First-principles data

Compound	Symmetry	Functional	Result
La₂SeS	Pmmn	r²SCAN+rVV10	Fermi-level DOS projected onto La 5d orbitals (per eV per La atom) 0.83; Fermi-level DOS projected onto La 4f orbitals (per eV per La atom) 0.21; Fermi-level DOS projected onto Se 4p orbitals (per eV per Se atom) 0.067; Fermi-level DOS projected onto S 3p orbitals (per eV per S atom) 0.063
CaMo₂B₆	Immm	r²SCAN	Fermi-level DOS projected onto Ca 3d orbitals (per eV per Ca atom) 0.15; Fermi-level DOS projected onto Mo 4d orbitals (per eV per Mo atom) 0.77; Fermi-level DOS projected onto B 2p orbitals (per eV per B atom) 0.19
HfFe₃B₂	P6/mmm	r²SCAN	Fermi-level DOS projected onto Hf 5d orbitals (per eV per Hf atom) 0.23; Fermi-level DOS projected onto Fe 3d orbitals (per eV per Fe atom) 0.71; Fermi-level DOS projected onto B 2p orbitals (per eV per B atom) 0.12
MgCu2In2	Pmmn	r²SCAN	Fermi-level DOS projected onto Cu 3d orbitals (per eV per Cu atom) 0.065; Fermi-level DOS projected onto In 5s orbitals (per eV per In atom) 0.061; Fermi-level DOS projected onto In 5p orbitals (per eV per In atom) 0.41
La₂MgGa₃	Fmmm	r²SCAN	Fermi-level DOS projected onto La 5d orbitals (per eV per La atom) 1.11; Fermi-level DOS projected onto La 4f orbitals (per eV per La atom) 0.073; Fermi-level DOS projected onto Ga 4s orbitals (per eV per Ga atom) 0.012; Fermi-level DOS projected onto Ga 4p orbitals (per eV per Ga atom) 0.36
Mn₇GaN₂	P4/mmm	r²SCAN	Fermi-level DOS projected onto Mn 3d orbitals (per eV per Mn atom) 0.53; Fermi-level DOS projected onto Ga 4s orbitals (per eV per Ga atom) 0.033; Fermi-level DOS projected onto Ga 4p orbitals (per eV per Ga atom) 0.26; Fermi-level DOS projected onto N 2p orbitals (per eV per N atom) 0.058
Ba₃SrCu₂	C2/m	r²SCAN+rVV10	Fermi-level DOS projected onto Ba 5d orbitals (per eV per Ba atom) 0.95; Fermi-level DOS projected onto Sr 4d orbitals (per eV per Sr atom) 0.69; Fermi-level DOS projected onto Cu 3d orbitals (per eV per Cu atom) 0.050
Y₆CSe₂S₃	C2/m	r²SCAN	Fermi-level DOS projected onto Y 4d orbitals (per eV per Y atom) 0.39; Fermi-level DOS projected onto C 2p orbitals (per eV per C atom) 0.068; Fermi-level DOS projected onto Se 4p orbitals (per eV per Se atom) 0.046; Fermi-level DOS projected onto S 3p orbitals (per eV per S atom) 0.045
Ca₃AgAu₆Ge₄	Imm2	r²SCAN	Fermi-level DOS projected onto Ca 3d orbitals (per eV per Ca atom) 0.28; Fermi-level DOS projected onto Ag 4d orbitals (per eV per Ag atom) 0.071; Fermi-level DOS projected onto Au 5d orbitals (per eV per Au atom) 0.083; Fermi-level DOS projected onto Ge 4s orbitals (per eV per Ge atom) 0.048; Fermi-level DOS projected onto Ge 4p orbitals (per eV per Ge atom) 0.38
Ru₂NbAl	P4/mmm	r²SCAN	Fermi-level DOS projected onto Ru 4d orbitals (per eV per Ru atom) 0.21; Fermi-level DOS projected onto Nb 4d orbitals (per eV per Nb atom) 0.53; Fermi-level DOS projected onto Al 3p orbitals (per eV per Al atom) 0.036
Ba5Ag4In	P4/mmm	r²SCAN	Fermi-level DOS projected onto Ba 5d orbitals (per eV per Ba atom) 1.04; Fermi-level DOS projected onto Ag 4d orbitals (per eV per Ag atom) 0.033; Fermi-level DOS projected onto In 5s orbitals (per eV per In atom) 0.047; Fermi-level DOS projected onto In 5p orbitals (per eV per In atom) 0.86
MgNbIr₂	P4/mmm	r²SCAN	Fermi-level DOS projected onto Nb 4d orbitals (per eV per Nb atom) 1.20; Fermi-level DOS projected onto Ir 5d orbitals (per eV per Ir atom) 0.49
NaMo3S3	P63/m	r²SCAN	Fermi-level DOS projected onto Mo 4d orbitals (per eV per Mo atom) 0.016; Fermi-level DOS projected onto S 3p orbitals (per eV per S atom) 0.002
Mn₂BiTe	P-6m2	r²SCAN	Fermi-level DOS projected onto Mn 3d orbitals (per eV per Mn atom) 0.12; Fermi-level DOS projected onto Bi 6s orbitals (per eV per Bi atom) 0.008; Fermi-level DOS projected onto Bi 6p orbitals (per eV per Bi atom) 0.52; Fermi-level DOS projected onto Te 5s orbitals (per eV per Te atom) 0.014; Fermi-level DOS projected onto Te 5p orbitals (per eV per Te atom) 0.18
La₂Mg₂Al₁₅	R-3m	r²SCAN	Fermi-level DOS projected onto La 5d orbitals (per eV per La atom) 0.77; Fermi-level DOS projected onto La 4f orbitals (per eV per La atom) 0.16; Fermi-level DOS projected onto Al 3p orbitals (per eV per Al atom) 0.31
Sc₃HfRh₂	Pmc2₁	r²SCAN	Fermi-level DOS projected onto Sc 3d orbitals (per eV per Sc atom) 0.85; Fermi-level DOS projected onto Hf 5d orbitals (per eV per Hf atom) 0.98; Fermi-level DOS projected onto Rh 4d orbitals (per eV per Rh atom) 0.23
IrPt₂Ga₈	C2/m	r²SCAN	Fermi-level DOS projected onto Ir 5d orbitals (per eV per Ir atom) 0.29; Fermi-level DOS projected onto Pt 5d orbitals (per eV per Pt atom) 0.20; Fermi-level DOS projected onto Ga 4s orbitals (per eV per Ga atom) 0.055; Fermi-level DOS projected onto Ga 4p orbitals (per eV per Ga atom) 0.19
YbSe₂	P4/nmm	r²SCAN	Fermi-level DOS projected onto Yb 5d orbitals (per eV per Yb atom) 0.062; Fermi-level DOS projected onto Yb 4f orbitals (per eV per Yb atom) 3.58; Fermi-level DOS projected onto Se 4p orbitals (per eV per Se atom) 0.37
CaYPt₂Ga₄	Amm2	r²SCAN	Fermi-level DOS projected onto Ca 3d orbitals (per eV per Ca atom) 0.33; Fermi-level DOS projected onto Y 4d orbitals (per eV per Y atom) 0.68; Fermi-level DOS projected onto Pt 5d orbitals (per eV per Pt atom) 0.21; Fermi-level DOS projected onto Ga 4s orbitals (per eV per Ga atom) 0.041; Fermi-level DOS projected onto Ga 4p orbitals (per eV per Ga atom) 0.35
RaAuAmSe₃	Cmcm	r²SCAN+rVV10	Fermi-level DOS projected onto Ra 6d orbitals (per eV per Ra atom) 0.067; Fermi-level DOS projected onto Au 5d orbitals (per eV per Au atom) 0.16; Fermi-level DOS projected onto Am 6d orbitals (per eV per Am atom) 0.083; Fermi-level DOS projected onto Am 5f orbitals (per eV per Am atom) 2.23; Fermi-level DOS projected onto Se 4p orbitals (per eV per Se atom) 0.27
Y₂Ag₂In₃	C2/m	r²SCAN	Fermi-level DOS projected onto Y 4d orbitals (per eV per Y atom) 0.73; Fermi-level DOS projected onto Ag 4d orbitals (per eV per Ag atom) 0.051; Fermi-level DOS projected onto In 5s orbitals (per eV per In atom) 0.029; Fermi-level DOS projected onto In 5p orbitals (per eV per In atom) 0.29
Y₈SbAs₃Te₄	R-3m	r²SCAN+rVV10	Fermi-level DOS projected onto Te 5p orbitals (per eV per Te atom) 0.085
Y₃Fe₂Al₄	P-1	r²SCAN	Fermi-level DOS projected onto Y 4d orbitals (per eV per Y atom) 0.75; Fermi-level DOS projected onto Fe 3d orbitals (per eV per Fe atom) 0.87; Fermi-level DOS projected onto Al 3p orbitals (per eV per Al atom) 0.26
Ti₆IrPt	Pm-3	r²SCAN	Fermi-level DOS projected onto Ti 3d orbitals (per eV per Ti atom) 0.78; Fermi-level DOS projected onto Ir 5d orbitals (per eV per Ir atom) 0.24; Fermi-level DOS projected onto Pt 5d orbitals (per eV per Pt atom) 0.14
CePd₂Ga	Pnma	r²SCAN	Fermi-level DOS projected onto Ce 5d orbitals (per eV per Ce atom) 0.56; Fermi-level DOS projected onto Ce 4f orbitals (per eV per Ce atom) 0.93; Fermi-level DOS projected onto Pd 4d orbitals (per eV per Pd atom) 0.17; Fermi-level DOS projected onto Ga 4s orbitals (per eV per Ga atom) 0.049; Fermi-level DOS projected onto Ga 4p orbitals (per eV per Ga atom) 0.57
La₃Pd₂In₉	Immm	r²SCAN	Fermi-level DOS projected onto La 5d orbitals (per eV per La atom) 0.71; Fermi-level DOS projected onto La 4f orbitals (per eV per La atom) 0.070; Fermi-level DOS projected onto Pd 4d orbitals (per eV per Pd atom) 0.17; Fermi-level DOS projected onto In 5s orbitals (per eV per In atom) 0.055; Fermi-level DOS projected onto In 5p orbitals (per eV per In atom) 0.17
La₂NiIrGa	P4/nmm	r²SCAN	Fermi-level DOS projected onto La 5d orbitals (per eV per La atom) 0.75; Fermi-level DOS projected onto La 4f orbitals (per eV per La atom) 0.064; Fermi-level DOS projected onto Ni 3d orbitals (per eV per Ni atom) 0.73; Fermi-level DOS projected onto Ir 5d orbitals (per eV per Ir atom) 0.12; Fermi-level DOS projected onto Ga 4s orbitals (per eV per Ga atom) 0.026; Fermi-level DOS projected onto Ga 4p orbitals (per eV per Ga atom) 0.55
LaScAl	P4/nmm	r²SCAN	Fermi-level DOS projected onto La 5d orbitals (per eV per La atom) 1.08; Fermi-level DOS projected onto La 4f orbitals (per eV per La atom) 0.12; Fermi-level DOS projected onto Sc 3d orbitals (per eV per Sc atom) 0.46; Fermi-level DOS projected onto Al 3p orbitals (per eV per Al atom) 0.30
Y₅Se₅S₂	C2/m	r²SCAN+rVV10	Fermi-level DOS projected onto Y 4d orbitals (per eV per Y atom) 0.26; Fermi-level DOS projected onto Se 4p orbitals (per eV per Se atom) 0.027; Fermi-level DOS projected onto S 3p orbitals (per eV per S atom) 0.015
YRh₂Zn₂	P4/mbm	r²SCAN	Fermi-level DOS projected onto Y 4d orbitals (per eV per Y atom) 0.25; Fermi-level DOS projected onto Rh 4d orbitals (per eV per Rh atom) 0.25; Fermi-level DOS projected onto Zn 3d orbitals (per eV per Zn atom) 0.006
Sc₂HfRu₃	P-3m1	r²SCAN	Fermi-level DOS projected onto Sc 3d orbitals (per eV per Sc atom) 0.43; Fermi-level DOS projected onto Hf 5d orbitals (per eV per Hf atom) 0.43; Fermi-level DOS projected onto Ru 4d orbitals (per eV per Ru atom) 0.40
TbPdGa₂	Cmcm	r²SCAN	Fermi-level DOS projected onto Tb 5d orbitals (per eV per Tb atom) 0.68; Fermi-level DOS projected onto Pd 4d orbitals (per eV per Pd atom) 0.18; Fermi-level DOS projected onto Ga 4s orbitals (per eV per Ga atom) 0.030; Fermi-level DOS projected onto Ga 4p orbitals (per eV per Ga atom) 0.29